Simulation summary

- Al3 Hf1 Sc12 in P4/mmm, no. 123: DFT (r2SCAN) density of states at the Fermi level 0.75 per eV per atom
- Ti3Nb2Co2 in C2/m: DFT (r2SCAN) density of states at the Fermi level 0.61 per eV per atom
- Mg1 Rh6 Sb4 in P-6m2, no. 187: DFT (r2SCAN) density of states at the Fermi level 0.48 per eV per atom
- Fe1 Nb3 S2 Se8 in Pm, no. 6: r2SCAN+rVV10 density of states at the Fermi level 0.30 per eV per atom
- N4 Np1 Pu1 Sr2 in P2/m, no. 10: DFT (r2SCAN) density of states at the Fermi level 0.097 per eV per atom
- Ba1 In5 Ni2 in Immm, no. 71: DFT (r2SCAN) density of states at the Fermi level 0.31 per eV per atom
- Pt2 Sc2 Zn15 in R-3m, no. 166: DFT (r2SCAN) density of states at the Fermi level 0.42 per eV per atom
- As3 Ge1 P2 Zr6 in C2/m, no. 12: DFT (r2SCAN) density of states at the Fermi level 0.40 per eV per atom
- Ag7 In4 Mg1 in P-1, no. 2: DFT (r2SCAN) density of states at the Fermi level 0.23 per eV per atom
- Cl5 La4 Tc1 in C2/m, no. 12: r2SCAN+rVV10 density of states at the Fermi level 0.32 per eV per atom
- Rh1 Ru1 V6 in Cmmm, no. 65: DFT (r2SCAN) density of states at the Fermi level 0.75 per eV per atom
- Sr2MgIn12 in P4/nbm: DFT (r2SCAN) density of states at the Fermi level 0.21 per eV per atom
- Bi2 Sn3 in Immm, no. 71: r2SCAN+rVV10 density of states at the Fermi level 0.49 per eV per atom
- Fe2 Ir1 Pt1 in I4/mmm, no. 139: DFT (r2SCAN) density of states at the Fermi level 0.51 per eV per atom
- C1 La3 Sb1 in Cmcm, no. 63: r2SCAN+rVV10 density of states at the Fermi level 0.64 per eV per atom
- Al1 In2 Sc9 in P4/mmm, no. 123: DFT (r2SCAN) density of states at the Fermi level 0.64 per eV per atom
- Ag1 Br5 Pd1 in C2/c, no. 15: r2SCAN+rVV10 density of states at the Fermi level 0.37 per eV per atom
- Sn2SbTe in I41/amd: r2SCAN+rVV10 density of states at the Fermi level 0.37 per eV per atom
- O8 Pu3 Y1 in R-3m, no. 166: r2SCAN+U density of states at the Fermi level 0.28 per eV per atom
- Ga3 Sr1 Zn4 in P4/mmm, no. 123: DFT (r2SCAN) density of states at the Fermi level 0.30 per eV per atom
- Si1 Y1 Zn1 in P-6m2, no. 187: DFT (r2SCAN) density of states at the Fermi level 0.39 per eV per atom
- LaY2P3 in P-3m1: DFT (r2SCAN) density of states at the Fermi level 0.061 per eV per atom
- Ge3 Se4 in C2/m, no. 12: DFT (r2SCAN) density of states at the Fermi level 0.33 per eV per atom
- YZnGe in P63/mmc: DFT (r2SCAN) density of states at the Fermi level 0.18 per eV per atom
- Ga5 In1 Zn1 in P4/mmm, no. 123: DFT (r2SCAN) density of states at the Fermi level 0.34 per eV per atom
- Ge2 N1 Y4 in I4/mmm, no. 139: DFT (r2SCAN) density of states at the Fermi level 0.70 per eV per atom
- Ga1 La1 Ni2 Sn1 in P4/nmm, no. 129: DFT (r2SCAN) density of states at the Fermi level 0.83 per eV per atom
- Au2 Ge1 Y1 in Cmcm, no. 63: DFT (r2SCAN) density of states at the Fermi level 0.38 per eV per atom
- Ag3 Au2 Pd3 in Immm, no. 71: DFT (r2SCAN) density of states at the Fermi level 0.27 per eV per atom
- Cu1 Ir4 Ti5 in P4/mmm, no. 123: DFT (r2SCAN) density of states at the Fermi level 0.99 per eV per atom
- ordered Cs0.5Na0.5N2 in I4_1/amd, no. 141: DFT (r2SCAN) density of states at the Fermi level 0.33 per eV per atom
- As4 Hf1 Ni3 Pd1 Ti1 Zr1 in Pm, no. 6: DFT (r2SCAN) density of states at the Fermi level 0.13 per eV per atom